PBEsol run on τ-AlMn finished: density of states within about 0.2 eV of the Fermi level = 0.539 states/eV per atom, mean Fermi velocity = 4.631 10⁵ m/s, spin polarisation near the Fermi level = -39.04 %, largest spin moment on one atom = 2.314 μB [expt.: AlMn (τ, P4/mmm): ordered moment = 1.94 μB (for Mn)]
PBEsol run on AlRu3W2 (P4/mmm), in the Ti2Ru3Al lattice finished: density of states within about 0.2 eV of the Fermi level = 1.032 states/eV per atom, Drude plasma energy (mean over directions) = 5.263 eV, Drude plasma energy (in the basal plane) = 6.034 eV, Drude plasma energy (along c) = 3.204 eV, resistivity times mean free path, ρλ (mean over directions) = 7.901 10⁻¹⁶ Ω m², resistivity times mean free path, ρλ (in the basal plane) = 6.332 10⁻¹⁶ Ω m²
optPBE-vdW run on AlPt2MgSr (I-4m2), in the CaMgPt2Al lattice finished: density of states within about 0.2 eV of the Fermi level = 0.395 states/eV per atom
HSE06 run on ZrLaBa2O6 (C2/m), at a pressure of 12 GPa finished: density of states within about 0.2 eV of the Fermi level = 0.646 states/eV per atom
r2SCAN run on Ti3ZrC4 (I4/mmm) finished: density of states within about 0.2 eV of the Fermi level = 0.129 states/eV per atom
r2SCAN run on LaBa3 (Fm-3m) finished: density of states within about 0.2 eV of the Fermi level = 1.093 states/eV per atom, mean Fermi velocity = 3.474 10⁵ m/s
WC run on AlCo3Mn2 (Cmmm) finished: density of states within about 0.2 eV of the Fermi level = 0.455 states/eV per atom, spin polarisation near the Fermi level = 86.55 %, largest spin moment on one atom = 2.645 μB
r²SCAN+SOC run on WRuN (P2/m) finished: density of states within about 0.2 eV of the Fermi level = 0.495 states/eV per atom
r²SCAN+SOC run on CrHf2N (P63/mmc) (remark: not the ground state) finished: density of states within about 0.2 eV of the Fermi level = 0.595 states/eV per atom, largest spin moment on one atom = 3.058 μB, largest orbital moment on one atom, in size = 0.041 μB
PBEsol run on Ru5GeSi4 (P4/mmm) finished: density of states within about 0.2 eV of the Fermi level = 0.100 states/eV per atom, shear modulus (Hill average) = 114.3 GPa, Young's modulus (Hill average) = 300.5 GPa, elastic constant C11 = 516.1 GPa, elastic constant C12 = 148.8 GPa, elastic constant C13 = 150.7 GPa
HSEsol run on BaCaZn2Al2 (P-3m1) finished: density of states within about 0.2 eV of the Fermi level = 0.394 states/eV per atom, shear modulus (Hill average) = 33.68 GPa, Young's modulus (Hill average) = 80.82 GPa, elastic constant C11 = 111.0 GPa, elastic constant C12 = 23.23 GPa, elastic constant C13 = 15.90 GPa
r²SCAN+rVV10 run on Ga2RhIn3 (Immm), in the Mg3RhGa2 lattice finished: density of states within about 0.2 eV of the Fermi level = 0.398 states/eV per atom
rSCAN run on hexagonal VB2, uniaxial ε_[0001] = +3%, ε_⊥ = 0 finished: density of states within about 0.2 eV of the Fermi level = 0.427 states/eV per atom, mean Fermi velocity = 4.806 10⁵ m/s
HSE06 run on ZnNb (P21/m) finished: density of states within about 0.2 eV of the Fermi level = 0.478 states/eV per atom
r2SCAN run on FeNbF6 (Fm-3m), -0.5% biaxial strain in the (001) plane (remark: doubtful: the cells may be in different spin or electronic states, so their differences needn't come from the stated change) finished: density of states within about 0.2 eV of the Fermi level = 0.555 states/eV per atom, largest spin moment on one atom = 3.687 μB, energy relative to the unstrained cell = -2.405 meV/atom, mean in-plane stress, positive in tension = -1.699 GPa
LDA run on Pt3TeS3Se2 (Cm) finished: density of states within about 0.2 eV of the Fermi level = 0.202 states/eV per atom
r2SCAN run on Fe2Zn3 (P-3m1) finished: density of states within about 0.2 eV of the Fermi level = 0.508 states/eV per atom, spin polarisation near the Fermi level = -30.56 %, largest spin moment on one atom = 2.685 μB
HSEsol run on Ti2MgC (R-3m) finished: density of states within about 0.2 eV of the Fermi level = 0.361 states/eV per atom, mean Fermi velocity = 3.784 10⁵ m/s
optPBE-vdW run on RhMn (Pm-3m) finished: density of states within about 0.2 eV of the Fermi level = 0.825 states/eV per atom, mean Fermi velocity = 3.864 10⁵ m/s, spin polarisation near the Fermi level = 78.17 %, largest spin moment on one atom = 3.466 μB [expt.: RhMn (tetragonal CuAu (L1_0) type, P4/mmm): ordered moment = 2.3 μB (for Mn, 77 K, neutron diffraction)]
r2SCAN run on AuGeAs2 (C2/m) finished: density of states within about 0.2 eV of the Fermi level = 0.317 states/eV per atom, mean Fermi velocity = 9.253 10⁵ m/s
PBEsol run on InRhZr4 (P4/mmm) finished: density of states within about 0.2 eV of the Fermi level = 0.776 states/eV per atom, shear modulus (Hill average) = 42.48 GPa, Young's modulus (Hill average) = 114.1 GPa, elastic constant C11 = 178.5 GPa, elastic constant C12 = 91.64 GPa, elastic constant C13 = 106.8 GPa
optB88-vdW run on Nb2W3Mo4 (P-3m1) finished: density of states within about 0.2 eV of the Fermi level = 0.517 states/eV per atom
HSE06 run on GaAg2Ca3 (Cmmm) finished: density of states within about 0.2 eV of the Fermi level = 0.424 states/eV per atom
LDA run on NiZr3O (Cmcm), under biaxial strain of +2% in the (001) plane, other dimensions fixed finished: density of states within about 0.2 eV of the Fermi level = 0.747 states/eV per atom